We ran r2SCAN+rVV10 on a pristine Al-Sn bond near the interface of non-crystalline Al2O3 on SnO(001) (0.7 Å into the SnO from interface 1, total charge 0, reaction: Al-Sn + NH3 → Al-NH2 + H-Sn) (remark: one path at one site in one model; may include a change elsewhere in the stack; not checked against measurements) and found that its activation barrier in the forward direction is 2.82 eV, its reverse activation energy is 1.63 eV and its reaction energy is 1.19 eV. When Ru on B's site in free-standing monolayer h-BN is calculated with HSE06 (remark: depends on the cell's size; a hybrid suits the metal reservoir poorly; a lower bound, as the guest's own compounds aren't counted; not checked against measurements), the neutral-state formation energy at B-rich chemical potentials, with hexagonal close-packed ruthenium as the Ru source is 7.29 eV and the neutral-state formation energy at N-rich chemical potentials, with hexagonal close-packed ruthenium as the Ru source is 4.62 eV. We ran HSE06 on a Rh atom occupying a Hf lattice site in ordered Hf0.5Zr0.5O2 (Pc, monoclinic) (spin magnetic moments of 2 and 1 μB in charge states +1 and 0, respectively) (remark: the host also self-traps holes; such barriers missed their lab check, and real ones can be far lower) and found that its Marcus barrier height for hole trapping at the defect with charge 0 is 0.01 eV. When an Os atom occupying a Ga lattice site in zinc blende GaP (F-43m, cubic) (charge 0, spin 1/2, about C3v symmetry, nucleus: Ga with 4 P at 2.36 to 2.40 Å, 3.82 Å from the atom with the most spin, mean of 6 alike) is calculated with HSE06, the integrated spin magnetization in the atom's Voronoi volume is 0.004 electrons, the N_s↑ − N_s↓ in the atom's PAW sphere is 0.001 electrons and the PAW-sphere p spin population of the atom is 0.002 electrons. When an O atom (neighbours Ga at 1.87 Å (which has 4 O), Ga at 2.05 Å (3 O), In at 2.23 Å (6 O), In at 2.23 Å (6 O); 3.35 Å from the defect) at an O vacancy holding one H (charge -1; as H on metal; the missing O was bonded to 2 Ga and 1 Zn; nearest metals Ga at 1.6 Å, Zn at 1.7 Å, Ga at 1.9 Å, Ga at 2.9 Å and Zn at 3.4 Å) in amorphous mixed oxide of indium, gallium and zinc in the atomic proportions 1:3:2 is calculated with r2SCAN (remark: not checked against measurements; a learned potential made the glass; it may ionize in a larger cell; metals trap two of the electrons, and in HSE06 such forms are almost never as stable as charge +1; without the cell's charged background, about 0.2 eV higher per unit of positive charge; with the core hole its sign may differ), the O 1s binding energy shift in the initial-state approximation, relative to the O mean in the pristine film is -0.12 eV and the O 1s binding energy shift in the initial-state approximation, relative to the same atom without the defect is -0.51 eV. We ran r2SCAN+rVV10 on 2H-MoTe2 (P63/mmc) with N on 2.08% of the Te sites (5.4×10²⁰ cm⁻³) (bulk layered crystal, periodic array of neutral dopants, at the undoped r2SCAN+rVV10 lattice, site symmetry 3m) (remark: not checked against measurements) and found that its average N nearest-neighbor distance is 1.991 angstrom, its N off-center displacement is 0.99 angstrom, its total magnetization per dopant atom is 0.63 Bohr magnetons and its average distance from the original host atom to its nearest neighbors before substitution is 2.722 angstrom. When an ordered monolayer of the alcohol C10H5F17O (R-OH → RO* + ½ H2, R = 1H,1H,2H,2H-perfluorodecyl) on bare Ru(0001) is calculated with BEEF-vdW on rev-vdW-DF2 geometries (remark: not checked against measurements; a small difference, which magnifies errors), the ΔE per added molecule (2.27 → 2.65 molecules/nm², ΔE < 0 favorable) is -2.7 eV and the ΔE per added molecule (2.65 → 3.17 molecules/nm², ΔE < 0 favorable) is -0.7 eV. We ran r2SCAN on a Mg atom occupying a Ga lattice site paired with a H interstitial defect in zinc blende AsGa (F-43m, cubic) (charge 0, Cs symmetry, local vibrational mode: the highest of 5, mainly a stretch of As-H) (remark: the cell may be too small; rough, as the stretch pulls hard on its neighbours) and found that its H→D isotope shift of the defect's harmonic vibrational frequency is -652.9 cm⁻¹ and its harmonic H/D frequency ratio with the defect's H replaced by D is 1.406. When a vanadium atom occupying a Si lattice site in CN4Si2 (Aea2, orthorhombic) is calculated with r2SCAN, the nearest-neighbour distance d_NN of V (neighbour: N), charge +1 is 1.79 angstrom, the off-centre displacement of the V atom at charge +1 is 0.02 angstrom, the nearest-neighbour distance d_NN of V (neighbour: N), charge 0 is 1.84 angstrom, the off-centre displacement of the V atom at charge 0 is 0.12 angstrom, the nearest-neighbour distance d_NN of V (neighbour: N), charge -1 is 1.91 angstrom and the off-centre displacement of the V atom at charge -1 is 0.21 angstrom. We ran HSE06 on a Fe atom occupying a Ga lattice site paired with a Zn atom occupying a Ga lattice site in monoclinic Ga2O3 (charge 0, spin 2, on the Ga site with 4 O at a mean 1.84 Å and the Ga site with 6 O at a mean 2.00 Å, about C1 symmetry, nucleus: O with 3 Ga at 1.86 to 2.06 Å and 1 Fe at 2.13 Å, 2.13 Å from the atom with the most spin) and found that its ¹⁷O isotropic hyperfine coupling constant is -10.7 MHz, its anisotropic ¹⁷O hyperfine coupling constant b (A∥ = a + 2b) is -3.00 MHz, its ¹⁷O C_Q is -2.20 MHz, its nuclear quadrupole coupling asymmetry η is 0.03, its integrated spin magnetization in the atom's Voronoi volume is 0.060 electrons and its N_s↑ − N_s↓ in the atom's PAW sphere is 0.005 electrons. When a Si vacancy near the interface of Al2O3 on Si(001) (4.6 Å into the Si from interface 2, the lower (001) face of Si against Al2O3, at a site bonded to 4 Si, Fermi level at the VBM of Si, against Si) is calculated with r2SCAN (remark: one site in one model; a nearby site is lower; a lower state of another sort isn't counted; not converged with the cell's size; not checked against measurements), the ΔH_f (q = -2) is 4.71 eV. We ran HSE06 on O vacancy close to the Ge(001)/SiO2 interface (Δz = 0.4 Å into Ge from interface 2, site with coordination 2 (all Ge)) (remark: one site in one model; one charge is only metastable; this method missed its lab check; includes rebonding) and found that its 1D configuration coordinate offset ΔQ, charge states 0/-2 is 16.3 amu^½ Å. We ran r2SCAN+rVV10//rev-vdW-DF2 on NH2(ads) → NH(ads) + H(ads) on Ti5Si3(0001) with mixed Si/Ti termination (remark: the same calculation in rev-vdW-DF2 missed its lab check; run without spin, with rev-vdW-DF2's change with spin added; the program warned about an electronic state) and found that its activation energy (E_a) relative to the adsorbed reactant state is 0.44 eV. We ran LDA on r2SCAN+rVV10 geometries on a ferroelectric o-phase (Pca21) Hf0.5Zr0.5O2 (001) layer between two grounded W (110) contacts (8 cation planes thick, ordered alloy, bcc W strained to fit the film, abrupt single-domain model, polarization counted from cubic fluorite, with Mg in place of all the outermost cations and 1 O removed for each outermost cation at its top interface) (remark: not checked against measurements; such voltages were far off in lab checks, mostly with the wrong sign) and found that its built-in bias V_bi (TE minus BE electron barrier, D = 0) is 0.67 V. We ran HSE06 on r2SCAN geometries on an In atom (bonded to 5 O; 2.83 Å from the defect) at an O vacancy with one H 3.4 Å away (charge -1; as H on metal; the missing O was bonded to 2 Ga and 2 Zn; the metals nearest to the vacant site are Zn at 1.3 Å, Zn at 1.6 Å, Ga at 2.3 Å, In at 2.8 Å and Ga at 3.2 Å) in amorphous InGaZnO4 cooled from the melt at 3 K/ps (remark: such values missed their lab check, which had only other elements; a learned potential made the glass; it may ionize in a larger cell; metals trap two of the electrons, and in HSE06 such forms are almost never as stable as charge +1; the sign means little, as η is near 1) and found that its ¹¹⁵In quadrupolar coupling constant C_Q is 150 MHz. We ran HSE06 on a Bi atom occupying an In lattice site in zinc blende InP (lowest formation energy configuration for each q) and found that its Ω_rel at q = 0 is 15.2 Å^3, its formation energy sensitivity to equibiaxial tensile strain in the (001) plane for the defect with charge 0, ∂E_form/∂ε is -61 meV/% and its dE_f/dε (uniaxial stress ∥ [110], tensile ε > 0, q = 0) is -30 meV/%.